{"compound": "CsVMoCl6", "space_group": "No. 156", "method": "r²SCAN+U+rVV10", "maximum on-site magnetic moment [μ_B]": 2.41, "volume magnetization μ0M [T]": 0.00}
{"compound": "NbMoCl6", "space_group": "No. 1", "method": "r²SCAN+U+rVV10", "remark": "the magnetic order is undecided", "maximum on-site magnetic moment [μ_B]": 1.84, "volume magnetization μ0M [T]": 0.00, "ferromagnetic stabilization energy relative to the lowest competing magnetic order [meV per magnetic atom]": -58}
{"compound": "Ca2VCl6", "space_group": "No. 148", "method": "PBE", "maximum on-site magnetic moment [μ_B]": 2.44, "volume magnetization μ0M [T]": 0.13, "ferromagnetic stabilization energy relative to the lowest competing magnetic order [meV per magnetic atom]": 0.0}
{"compound": "SrFe3O4", "space_group": "No. 223", "method": "r²SCAN+U", "remark": "the magnetic order is undecided", "maximum on-site magnetic moment [μ_B]": 3.45, "volume magnetization μ0M [T]": 0.00}